Computed values

crystal; symmetry; case; method; remark; theoretical energy gap between occupied and unoccupied states [eV]
AlInPSb; P1; iron-on-aluminum substitution (FeAl) (site 3 of 3), sublattice concentration 1/6; PBE; doubtful: the moment doesn't fit the electron count, so bands are partly filled on this k-mesh; 0.000
SnSb2Te4; -; aluminum-on-tin substitution (AlSn) in a sheet, biaxially strained in plane by +1%, doped at 1 in 4; PBE+D3(BJ); doubtful: the moment doesn't fit the electron count, so bands are partly filled on this k-mesh; 0.000
Sb4STe5; P1; bromine-on-tellurium substitution (BrTe) (site 3 of 5), sublattice concentration 1/15; PBE+D3(BJ); -; 0.000
rhombohedral Sb2Te3; R-3m; neutral Sb interstitial, 35-atom cell; rev-vdW-DF2; -; 0.000
Ga2In2P3As; R3m; cadmium-on-indium substitution (CdIn) (next to 4 P), sublattice concentration 1/8; PBEsol; -; 0.000
InGaN2; R3m; Cd substituting for In, 25% Cd; PBE+D3; -; 0.000
Ta2ZrCaO8; C2; neutral oxygen vacancy (VO) (site 2 of 4), 24-atom simulation cell; PBEsol; -; 0.958
Sn3Zn2HgP6; P-4m2; niobium-on-tin substitution (NbSn) (site 2 of 2), sublattice concentration 1/6; HSE03; doubtful: the step to a band edge, which was taken from another method's bands, may not hold here; 0.000